Crystal & Symmetry & System & Functional & Remark & Result \\
\hline
VW$_{7}$ & P4/mmm, no. 123 & neutral tungsten-site vacancy (site 2 of 4), 32-atom cell, V-rich & r2SCAN+SOC & doubtful: it includes the strain energy of another functional's geometry & formation energy 4.25 eV \\
Co2Si & Pnma & Mn substituting for Co (site 1 of 2), 1 in 16 & HSE & - & density of states within about 0.4 eV of the Fermi energy 0.236 states/eV per atom; spin polarization near E$_{F}$ 5.09 %; total spin moment per cell 18.89 μB; largest on-site spin moment 3.576 μB \\
Rh3CoGa4 & P4/mmm & (110) surface, 4.2 Å film & GGA-PBEsol & - & computed band gap E$_{g}$ 0.00 eV \\
Mg$_{4}$La$_{2}$PtAg & Amm2, no. 38 & (110) surface, 3.9 Å film & HSE & - & computed band gap E$_{g}$ 0.00 eV \\
TaNbWAl9 & Fmm2 & Si substituting for Al (next to 8 Al, 2 Nb, 1 Ta and 1 W), 1 in 27 & GGA-PBEsol & - & energy of substitution 0.40 eV \\
HfZrS$_{4}$ & C2/m, no. 12 & nanosheet, 1 layer & HISS & - & computed band gap E$_{g}$ 2.47 eV \\
Co$_{4}$PdNi & P$\bar{6}$m2, no. 187 & (11$\bar{2}$0) surface, 7.6 Å film & HSE & doubtful: it includes the strain energy of another functional's geometry & surface energy 1.52 J/m2 \\
SrO$_{2}$ & Cmcm, no. 63 & yttrium incorporated on the strontium sublattice, 1 in 12 & r²SCAN & - & energy of substitution -1.93 eV \\
Cd2SnGeP3As & P1 & - & r2SCAN0 & - & computed band gap E$_{g}$ 1.96 eV \\
FePd$_{2}$O$_{6}$ & - & neutral palladium on the iron site in a sheet, 36-atom cell & DFT-LDA & doubtful & EA 7.34 eV \\
VW$_{2}$Si$_{6}$ & I4/mmm, no. 139 & (110) surface, 4.5 Å film & r²SCAN & - & mean nearest-neighbour distance 2.504 Å; distance between the top and bottom atomic planes of the slab 2.465 Å; closest atom–atom distance 2.466 Å \\
HfNb$_{2}$N & P4/nmm, no. 129 & (100) surface, 9.7 Å film & r2SCAN+SOC & - & density of states within about 0.2 eV of the Fermi energy 0.779 states/eV per atom \\